crystal & symmetry & system & theory & surface energy σ [J/m2] \\
\hline
ordered Mg$_{0.5}$Zn$_{0.5}$S$_{0.5}$Se$_{0.5}$ & R3m & (11$\bar{2}$0)-oriented surface, t$_{film}$ = 6.0 Å & PBEsol & 0.51 \\
Rb$_2$S$_3$ & Cmc2$_1$ & (100)-oriented surface, t$_{film}$ = 14.7 Å & PET-OMAD-S (machine-learned potential) & 0.21 \\